Simulation summary

We ran r²SCAN on Mg2ScZn (space group F-43m) and found that its a-axis lattice constant is 6.792 Å, its ρ is 3.370 g cm⁻³ and its average nearest-neighbor distance ⟨dNN⟩ is 2.941 Å.